First-principles data

## CaPd₄Si₃ [P4/mmm]
r²SCAN results
per-atom electron population of the occupied Pd(4d) states: 9.3
Pd 4d-band center vs. EF (occupied states): -3.96 eV
per-atom electron population of the occupied Si(3p) states: 3.0
Si 3p-band center vs. EF (occupied states): -3.86 eV